Simulation summary

r2SCAN predicts that Ga₄Pd₃RhLa₂ (space group P-4m2) has a reflectivity (450 nm) of 47 %, a reflectivity (550 nm) of 57 %, a reflectivity (633 nm) of 59 % and a reflectivity (650 nm) of 60 %. r2SCAN predicts that Ga₆Mg₂Sc (space group P6/mmm) has a reflectivity (450 nm) of 73 %, a reflectivity (550 nm) of 72 %, a reflectivity (633 nm) of 70 % and a reflectivity (650 nm) of 70 %. r2SCAN predicts that MoHf₃C₄ (space group R-3m) has a reflectivity (450 nm) of 39 %, a reflectivity (550 nm) of 43 %, a reflectivity (633 nm) of 49 % and a reflectivity (650 nm) of 50 %. r2SCAN predicts that AlRu₅Sc₂Si₂ (space group P4/mbm) has a reflectivity (450 nm) of 46 %, a reflectivity (550 nm) of 46 %, a reflectivity (633 nm) of 43 % and a reflectivity (650 nm) of 43 %. r2SCAN gives CaNiP2 (space group I-4m2) a reflectivity (450 nm) of 32 %, a reflectivity (550 nm) of 28 %, a reflectivity (633 nm) of 42 % and a reflectivity (650 nm) of 45 %. r2SCAN gives Ag₃Mg (space group I4/mmm) a reflectivity (450 nm) of 49 %, a reflectivity (550 nm) of 92 %, a reflectivity (633 nm) of 95 % and a reflectivity (650 nm) of 95 %. r2SCAN gives Au₆Cu₆Sc (space group Immm) a reflectivity (450 nm) of 59 %, a reflectivity (550 nm) of 57 %, a reflectivity (633 nm) of 64 % and a reflectivity (650 nm) of 65 %. r2SCAN predicts that AgInGa2 (space group C2/m) has a reflectivity (450 nm) of 81 %, a reflectivity (550 nm) of 80 %, a reflectivity (633 nm) of 78 % and a reflectivity (650 nm) of 78 %. r2SCAN predicts that SrNi2 (space group C2/m) has a reflectivity (450 nm) of 52 %, a reflectivity (550 nm) of 51 %, a reflectivity (633 nm) of 54 % and a reflectivity (650 nm) of 55 %. r2SCAN gives GaRhCoV (space group F-43m) a reflectivity (450 nm) of 59 %, a reflectivity (550 nm) of 61 %, a reflectivity (633 nm) of 53 % and a reflectivity (650 nm) of 52 %. r2SCAN predicts that Al₄Pd₂HfSc (space group Amm2) has a reflectivity (450 nm) of 50 %, a reflectivity (550 nm) of 54 %, a reflectivity (633 nm) of 56 % and a reflectivity (650 nm) of 57 %. r2SCAN gives Al₂Ga₉In₃ (space group Immm) a reflectivity (450 nm) of 88 %, a reflectivity (550 nm) of 88 %, a reflectivity (633 nm) of 87 % and a reflectivity (650 nm) of 87 %. r2SCAN gives CuRhFe₂ (space group P4/mmm) a reflectivity (450 nm) of 56 %, a reflectivity (550 nm) of 61 %, a reflectivity (633 nm) of 66 % and a reflectivity (650 nm) of 66 %. r2SCAN gives Ti4Ru5Zn (space group P4/mmm) a reflectivity (450 nm) of 60 %, a reflectivity (550 nm) of 59 %, a reflectivity (633 nm) of 56 % and a reflectivity (650 nm) of 55 %. r2SCAN gives Rh8InSb2 (space group Immm) a reflectivity (450 nm) of 63 %, a reflectivity (550 nm) of 63 %, a reflectivity (633 nm) of 66 % and a reflectivity (650 nm) of 67 %. r2SCAN+rVV10 gives Ga₂BaAs (space group Cm) a reflectivity (450 nm) of 48 %, a reflectivity (550 nm) of 48 %, a reflectivity (633 nm) of 47 % and a reflectivity (650 nm) of 47 %. r2SCAN gives PtThAs (space group P3m1) a reflectivity (450 nm) of 42 %, a reflectivity (550 nm) of 43 %, a reflectivity (633 nm) of 49 % and a reflectivity (650 nm) of 50 %. r2SCAN predicts that Ga₉Mn₂Ca (space group P6/mmm) has a reflectivity (450 nm) of 62 %, a reflectivity (550 nm) of 56 %, a reflectivity (633 nm) of 60 % and a reflectivity (650 nm) of 59 %. r2SCAN predicts that AlAg₂Ca₃ (space group P4/mmm) has a reflectivity (450 nm) of 46 %, a reflectivity (550 nm) of 56 %, a reflectivity (633 nm) of 59 % and a reflectivity (650 nm) of 62 %. r2SCAN+rVV10 predicts that AuGeTe₂ (space group Pmm2) has a reflectivity (450 nm) of 73 %, a reflectivity (550 nm) of 74 %, a reflectivity (633 nm) of 74 % and a reflectivity (650 nm) of 73 %. r2SCAN gives Cu₂Pd₃Mo (space group P4/mmm) a reflectivity (450 nm) of 62 %, a reflectivity (550 nm) of 62 %, a reflectivity (633 nm) of 62 % and a reflectivity (650 nm) of 62 %. r2SCAN gives ScRuPtGa (space group F-43m) a reflectivity (450 nm) of 42 %, a reflectivity (550 nm) of 44 %, a reflectivity (633 nm) of 50 % and a reflectivity (650 nm) of 51 %. r2SCAN gives RhPtCu (space group P3m1) a reflectivity (450 nm) of 68 %, a reflectivity (550 nm) of 71 %, a reflectivity (633 nm) of 73 % and a reflectivity (650 nm) of 74 %. r2SCAN gives Ga₂PdRh₃ (space group Pmc2₁) a reflectivity (450 nm) of 57 %, a reflectivity (550 nm) of 65 %, a reflectivity (633 nm) of 67 % and a reflectivity (650 nm) of 66 %.